First-principles data

compound; symmetry; case; theory; density of states within about 0.2 eV of the Fermi level [states/eV per atom]
Zn3Ge2; P4/mbm; at 16 GPa; LDA; 0.322